Computed values

crystal, space group, method, formation energy from the elements [eV atom⁻¹]
CsRbPb2I6, P4/mmm, PBEsol, -1.14
Ge6SSe3Te2, C2/m, r2SCAN, -0.07